Calculated properties

Crystal; Space group; Case; Functional; Remark; Result
ZnSbAs; P3m1; -1.5% biaxial strain in the (0001) plane; PET-OMAD-S (machine-learned potential); -; "strain energy 2.714 meV atom⁻¹; mean in-plane normal stress in the tension-positive convention -1.399 GPa"
tetragonal Co4Ag; #87; -3% isotropic strain within the (001) plane; EAM (force field); -; "strain energy 7.951 meV atom⁻¹; mean in-plane normal stress in the tension-positive convention -3.799 GPa"
Zr3NO; R-3; +2.25% shear strain between [1-100] and [0001]; MACE-MPA-0 (machine-learned potential); -; "strain energy 1.957 meV atom⁻¹; τ_shear 1.879 GPa"
Cu4ScInAl2S4Se4; C2; +2% biaxial strain in the (100) plane, other dimensions held; r²SCAN; -; "strain energy 7.963 meV atom⁻¹; mean in-plane normal stress in the tension-positive convention 3.037 GPa"
monoclinic Ta2Sn2O7; #12; +2% isotropic strain within the (001) plane; PET-OMat-S (machine-learned potential); -; "strain energy 4.577 meV atom⁻¹; mean in-plane normal stress in the tension-positive convention 2.481 GPa"
orthorhombic AlGaCu2Se4; #39; +3.6% (001) biaxial strain, out-of-plane dimension fixed; SG4; -; "strain energy 23.46 meV atom⁻¹; mean in-plane normal stress in the tension-positive convention 4.572 GPa"
tetragonal Au4Pt4Zr; #139; applied [100]–[001] shear of +1.5%; PET-OMat-S (machine-learned potential); -; "strain energy 0.686 meV atom⁻¹; τ_shear 0.872 GPa"
Li2Ba2BiSb; Imma; +2% biaxial strain in the (001) plane, other dimensions held; PBEsol; -; "strain energy 5.163 meV atom⁻¹; mean in-plane normal stress in the tension-positive convention 1.415 GPa"
Hf4TiAl3; Fmmm; +3% biaxial strain in the (001) plane; CHGNet 0.3.0 (machine-learned potential); -; "strain energy 11.02 meV atom⁻¹; mean in-plane normal stress in the tension-positive convention 3.028 GPa"
Al5As4Sb; Imm2; +3.6% biaxial strain in the (001) plane; r²SCAN; -; "strain energy 20.27 meV atom⁻¹; mean in-plane normal stress in the tension-positive convention 3.607 GPa"
tetragonal strontium aluminum niobate; #123; +1% [001] uniaxial strain; SevenNet-l3i5+D3(BJ) (machine-learned potential); -; "strain energy 0.727 meV atom⁻¹; uniaxial normal stress (compression negative) 1.887 GPa"
Bi3As5Te6; Pm; -2% biaxial strain in the (001) plane; MACE-MPA-0+D3(BJ) (machine-learned potential); -; "strain energy 3.821 meV atom⁻¹; mean in-plane normal stress in the tension-positive convention -1.065 GPa"
LaIrSbO6; P312; -4.5% biaxial strain in the (0001) plane; MACE-MPA-0 (machine-learned potential); -; "strain energy 35.90 meV atom⁻¹; mean in-plane normal stress in the tension-positive convention -9.310 GPa"
tetragonal Rh2V5Ta; #115; +2% (001) biaxial strain, out-of-plane dimension fixed; PET-OMAD-S (machine-learned potential); -; "strain energy 16.88 meV atom⁻¹; mean in-plane normal stress in the tension-positive convention 9.391 GPa"
Bi2S3; P31c; +1.6% biaxial strain in the (0001) plane; PET-OMAD-S (machine-learned potential); -; "strain energy 2.341 meV atom⁻¹; mean in-plane normal stress in the tension-positive convention 0.890 GPa"
orthorhombic Sc3Ga2InN6; #38; -1% isotropic strain within the (001) plane; PET-MAD-S 1.6 (machine-learned potential); -; "strain energy 2.000 meV atom⁻¹; mean in-plane normal stress in the tension-positive convention -2.480 GPa"
cubic CoV3; #223; +2% [110] uniaxial strain; HSE03; -; "strain energy 4.248 meV atom⁻¹; uniaxial normal stress (compression negative) 5.655 GPa"
monoclinic Sn2TiS2Te2Se2; #12; -3% isotropic strain within the (100) plane; r2SCAN+D3(BJ); doubtful; strain energy 8.585 meV atom⁻¹
tetragonal ScCs2I5; #123; +0.75% [001] uniaxial strain; MS-PBEl; -; "strain energy 0.243 meV atom⁻¹; uniaxial normal stress (compression negative) 0.180 GPa"
orthorhombic Mg5TeSe4; #71; -1% isotropic strain within the (100) plane; CHGNet 0.3.0 (machine-learned potential); -; "strain energy 1.066 meV atom⁻¹; mean in-plane normal stress in the tension-positive convention -0.796 GPa"
monoclinic ZnMg4SeTe4; #8; +2.25% (001) biaxial strain, out-of-plane dimension fixed; r²SCAN; -; "strain energy 8.830 meV atom⁻¹; mean in-plane normal stress in the tension-positive convention 1.928 GPa"
rhombohedral AlIn3GaN5; #160; uniaxial strain ∥ [11-20]: -2.25%, transverse dimensions constant; r2SCAN+D4; -; "strain energy 5.911 meV atom⁻¹; uniaxial normal stress (compression negative) -6.308 GPa"
Hf2Ti4NiSb; Pm; +1.6% biaxial strain in the (100) plane; CHGNet 0.3.0 (machine-learned potential); -; "strain energy 6.016 meV atom⁻¹; mean in-plane normal stress in the tension-positive convention 3.236 GPa"
orthorhombic nickel digermanide; #64; +1% isotropic strain within the (010) plane; MACE-MPA-0 (machine-learned potential); -; "strain energy 1.745 meV atom⁻¹; mean in-plane normal stress in the tension-positive convention 1.786 GPa"